{"compound": "K2NiF4-type Ca2SiO4", "space_group": "I4/mmm", "method": "r2SCAN meta-GGA", "rigidity modulus [GPa]": 112, "modulus of elasticity in tension [GPa]": 276, "experiment": "Ca2SiO4 (phase not stated): Young's modulus = 140 GPa"}
{"compound": "lead(II) chromate", "space_group": "I41/a", "method": "r²SCAN+rVV10", "heat of formation [eV atom⁻¹]": -1.79, "experiment": "PbCrO4 (P21/c): formation enthalpy = -217.7 kcal/mol (298 K)"}
{"compound": "Th4Rh4PbSn", "space_group": "P4/m", "method": "r2SCAN meta-GGA", "heat of formation [eV atom⁻¹]": -0.93}
{"compound": "calcium monoaluminate", "space_group": "Cmcm", "method": "r2SCAN meta-GGA", "calculated density [g/cm^3]": 3.95, "atomization energy per atom [eV atom⁻¹]": 6.18, "experiment": "CaAl2O4 (P21/c): density = 2945 kg/m³, or 2.945 g/cm³ (X-ray)"}
{"compound": "CaVO3(OH)", "space_group": "P1", "method": "an optimally tuned hybrid", "calculated VBM–CBM gap [eV]": 6.10}
{"compound": "Pb2Zn(BO3)2", "space_group": "R-3", "method": "HSE06 hybrid DFT", "calculated VBM–CBM gap [eV]": 3.99}
{"compound": "SiC: 4H-SiC with 2 Cl and 1 H added, in charge state +2, structure 190da1", "method": "Our DFT code (PBEsol)", "E − E_initial [eV]": 1.08}
{"compound": "Hf2RhAl3", "space_group": "R-3m", "method": "r²SCAN+rVV10", "heat of formation [eV atom⁻¹]": -0.74}
{"compound": "Tb2AlC2H", "space_group": "R-3m", "method": "r2SCAN meta-GGA", "energy above the convex hull of competing phases [meV atom⁻¹]": 24, "density of states at the Fermi energy [per eV per atom]": 0.03}
{"compound": "PbHfO4", "space_group": "Cmmm", "method": "r2SCAN meta-GGA", "calculated VBM–CBM gap [eV]": 1.46}
{"compound": "In2O3: In2O3 with 1 F and 2 H added, structure 1f0eb1", "method": "Our DFT code (PBEsol)", "E − E_initial [eV]": 0.28}
{"compound": "KBeAs", "space_group": "P4/nmm", "method": "r²SCAN+rVV10", "volume [Å³ per atom]": 20.8}
{"compound": "MoS2–WS2 alloy (50% WS2) doped with Nb to 10^20.63 cm⁻³, grown at 900 °C, anion share 0.85 and a hydrogen partial pressure of 10^−3.5 bar, with a post-growth anneal at 425 °C", "method": "HSE06 defect energies in mass action", "remark": "hydrogen from H2 or its compound with the anion, whichever gives it the lower chemical potential; in holes, at the solubility limit", "doping limit in cm⁻³ (log10)": 20.52}
{"compound": "4H-SiC with aluminum and germanium doping concentrations of 10^18.1 and 10^19.8 cm^-3, respectively, grown at 1525 °C and anion share 0.5", "method": "VASP (PBEsol with hybrid band edges)", "log10 of the free hole concentration p in cm⁻³": 16.04, "acceptor binding energy [eV]": 0.354, "supersaturation Δμ [eV]": 0.149}
{"compound": "CuAlS2 (dopant: Na, doping density: 10^18.8/cm³, growth: 650 °C at anion share 1 and Cu share 1)", "method": "VASP (PBEsol with hybrid band edges)", "acceptor binding energy [eV]": 0.215, "log10 of the compensating charge density in cm⁻³": 17.63, "supersaturation Δμ [eV]": -0.0524}
{"compound": "ZnAl2Se2S2(001) slab", "space_group": "P-4m2", "method": "r²SCAN+rVV10", "IP [eV]": 6.75}
{"compound": "CsCl-type CoBe(110) slab", "method": "DFT (PBE)", "work function [eV]": 4.96}
{"compound": "SnBiAsTe(100) slab", "space_group": "F-43m", "method": "r²SCAN+rVV10", "E_surf [J/m2]": 0.41}
{"compound": "NaThHf2Pd5", "space_group": "P4/nmm", "method": "r²SCAN+rVV10", "volume [Å³ per atom]": 19.6}
{"compound": "NbMoAs2S4", "space_group": "R3m", "method": "r2SCAN meta-GGA", "heat of formation [eV atom⁻¹]": -0.77}
{"compound": "YRhO3", "space_group": "R-3c", "method": "HSE06 hybrid DFT", "calculated minimum direct band gap [eV]": 2.70}
{"compound": "Cs2ThB6O12", "space_group": "R-3", "system": "(10-11) surface", "method": "r²SCAN+rVV10", "E_surf [J/m2]": 0.33}
{"compound": "LaSnI", "space_group": "R-3m", "method": "r²SCAN+rVV10", "heat of formation [eV atom⁻¹]": -1.15}
{"compound": "CdZnSeS", "space_group": "P3m1", "method": "r²SCAN+rVV10", "calculated density [g/cm^3]": 5.06, "energy above the convex hull of competing phases [meV atom⁻¹]": 40, "atomization energy per atom [eV atom⁻¹]": 3.01}